Simulation summary

| formula | symmetry | method | result |
|---|---|---|---|
| Ag2Mg6Ba | P4/mmm | r2SCAN | average QTAIM atomic volume of Ba 29.2 Å³; average QTAIM atomic volume of Mg 18.7 Å³; average QTAIM atomic volume of Ag 41.3 Å³ |
| PtLu | Pnma | r2SCAN | average QTAIM atomic volume of Lu 14.4 Å³; average QTAIM atomic volume of Pt 27.0 Å³ |